Calculated properties

Q: What does DFT-r2SCAN give for orthorhombic Zn₃Ga₆Sn (Cmc2₁)?
A: The Zn–Ga nearest-neighbor distance is 2.59 Å, the shortest Ga–Ga distance is 2.65 Å and the Ga–Sn nearest-neighbor distance is 2.80 Å.

Task: estimate the DFT-r2SCAN result for cubic Y₄RuAl₁₂ (Im-3m).
Answer: N_4d(EF) of Y in states/(eV·Y atom) 0.55, N_4d(EF) of Ru in states/(eV·Ru atom) 0.80 and N_3p(EF) of Al in states/(eV·Al atom) 0.27

Q: What does DFT-r2SCAN give for Ti5InAl4 (P4/mmm)?
A: The plasma frequency ωp is 4.18 eV, the rms band velocity at the Fermi level is 3.74 ×10⁵ m/s, the electrical resistivity times electron MFP is 11.2 ×10⁻¹⁶ Ω m², the smallest principal plasma frequency is 2.36 eV, the maximum Drude plasma frequency is 4.84 eV and the product of resistivity and electron mean free path along the most favourable axis is 8.32 ×10⁻¹⁶ Ω m².

Q: What does DFT-r2SCAN give for monoclinic Fe₅CoGe₆ (P2/m)?
A: The C11 is 228 GPa, the C12 is 58.8 GPa, the C13 is 88.1 GPa, the C22 is 248 GPa, the C23 is 56.8 GPa and the C33 is 234 GPa.